A Hf atom (bonded to 7 O at 2.05 to 2.40 Å and 1 F at 2.69 Å; bonded to the added F; 3.2 Å into the monoclinic HfO2(010) from the electrode's outer plane) at interstitial F (0.6 Å outside the electrode's outer plane) in a stack of m-phase HfO2(010) film between TiN(001) contacts with 7.5 added oxygen atoms per square nanometer was studied in LAK ΔSCF on r²SCAN geometries (remark: atoms' shifts narrowly missed their lab check; one small model of the interface; includes a wider rearrangement of the stack; atoms move off their sites; the oxide's binding energies are probably too high), where its ΔEB(Hf 4f) relative to HfF4 vapor (solid referred to the Fermi level, vapor to the vacuum level) equals -8.66 eV.